[mBJ] lead lanthanum tantalum oxide (Pb2LaTaO6) (space group R-3) (remark: doubtful): directionally averaged hole effective mass (harmonic mean) = 1.024 m0
[r²SCAN] Au2CdZn intermetallic (space group P4/mmm), Cmmm starting structure: computed band gap = 0.00 eV
[PBEsol] strontium calcium nitride (SrCa2N2) (space group P-3m1): minimum optical phonon frequency ω_min at the Γ point (imaginary modes negative) = 81.52 cm-1, average high-frequency dielectric constant = 6.177, polarization-averaged long-wavelength refractive index = 2.485
[PBEsol] In4SbSe3 (space group I4/mmm), -0.5% (001) biaxial strain: V/N = 25.0 A^3/atom
[HSE06] Cd4SSe2Te (space group P-4m2), +1% strain along the [001] axis, no transverse cell relaxation: computed band gap = 1.31 eV
[r²SCAN] Co3Ni2AgIn2 (space group R3m): unit-cell parameter a = 4.294 Å, lattice parameter c = 21.35 Å, calculated density = 9.230 g/cm3, mean NN distance = 2.547 Å
[rev-vdW-DF2] GePtS3Se (space group Pm): E_f = -0.43 eV atom⁻¹
[r²SCAN] PtAl4Pb (space group P4/mmm): V/N = 20.3 A^3/atom
[LDA] tantalum niobium tungsten selenide (Ta2NbWSe8) (space group Pmm2): density of states N(E) averaged over approximately EF ± 0.4 eV = 0.597 states/eV per atom
[PET-OMat-S (machine-learned potential)] lead ruthenium tantalum oxide (Pb2RuTaO6) (space group P4/mmm), -1% (110) biaxial strain: V/N = 13.1 A^3/atom
[PET-OMat-S (machine-learned potential)] La2Ag4Al3Si (space group P-4m2) (remark: without LO-TO splitting): highest-frequency Γ mode without LO–TO splitting = 279 cm-1
[PBEsol] Co3Cu3Sn2 intermetallic (space group Pmmm) (remark: without LO-TO splitting): highest-frequency Γ mode without LO–TO splitting = 244 cm-1
[r2SCAN+rVV10] Ti2Co4Al3 intermetallic (space group P-3m1): density of states N(E) averaged over approximately EF ± 0.2 eV = 0.433 states/eV per atom, DOS spin polarization near EF = 17.68 %, largest single-site spin moment (m_max) = 1.263 μB
[PET-OMAD-S (machine-learned potential)] gold silver antimonide (Au2Ag6Sb) (space group Immm) (remark: without LO-TO splitting): highest-frequency Γ mode without LO–TO splitting = 159 cm-1
[MACE-MPA-0 (machine-learned potential)] Sc2PAs (space group R-3m): GH = 63.22 GPa, VRH-averaged elastic modulus E = 154.1 GPa, stiffness matrix element C11 = 169.6 GPa, stiffness matrix element C12 = 43.61 GPa, stiffness matrix element C13 = 57.95 GPa, stiffness matrix element C33 = 163.4 GPa
[HSEsol] lanthanum manganese oxide (LaMn3O4) (space group Pm-3n): computed band gap = 0.00 eV
[WC] PdTi intermetallic (space group Pm-3m), at p = 16 GPa: density of states N(E) averaged over approximately EF ± 0.2 eV = 1.446 states/eV per atom, mean Fermi velocity ⟨vF⟩ = 3.847 10⁵ m/s
[r2SCAN-L] Pd3Au (space group Cmmm): V/N = 16.0 A^3/atom
[rVV10] AlGa3S4Cl4 (space group Cm): minimum optical phonon frequency ω_min at the Γ point (imaginary modes negative) = 60.32 cm-1
[r²SCAN] Rb2Si3Te5 (space group C2/m): bulk modulus B = 20 GPa
[vdW-DF2] C6H2B2Cl2O4 (space group P-1), at p = 4 GPa: computed band gap = 3.10 eV
[PBEsol] HfZrO2Se2 (space group Pmm2), at p = 8 GPa: V/N = 18.2 A^3/atom
[PBEsol] LiGeP (space group R3m): computed minimum direct band gap = 1.402 eV
[HSE06@PBE] TlInB2O6 (space group R-3), -3% (11-20) biaxial strain: computed minimum direct band gap = 3.949 eV
[r²SCAN] Ba2Ag2O2Se (space group Immm) (remark: doubtful): E_f = -1.54 eV atom⁻¹
[r²SCAN] manganese iron germanide (MnFe6Ge) (space group P-6m2), +2.4% [11-20] uniaxial strain: magnetization M = 2.37 μB per atom
[HSE06] Ir8Li3ZnGe4 (space group I4/mmm), on the lattice of Co8Li3ZnGe4: computed band gap = 0.00 eV
[SevenNet-0 (machine-learned potential)] CoPd3Ni3 intermetallic (space group R3m) (remark: without LO-TO splitting): highest-frequency Γ mode without LO–TO splitting = 301 cm-1
[HSE06] NaBaCdBi intermetallic (space group F-43m): computed minimum direct band gap = 0.654 eV
[PBEsol] radium chromium sulfide (RaCrS2) (space group P4/nmm), +4.5% biaxial strain parallel to (001), zero out-of-plane strain: density of states N(E) averaged over approximately EF ± 0.2 eV = 0.217 states/eV per atom, DOS spin polarization near EF = 96.62 %, largest single-site spin moment (m_max) = 3.485 μB, spin-orbit-induced magnetic anisotropy energy (positive for an easy axis) = 0.075 meV atom⁻¹, magnetocrystalline anisotropy energy density (positive for an easy axis) = 0.456 MJ/m³, element-resolved orbital moment for the most magnetic element = -0.026 μB
[MS1] Ir2As5O12 (space group C2/m): computed band gap = 0.00 eV
[PBEsol] TaMoCo10 intermetallic (space group R-3): V/N = 11.1 A^3/atom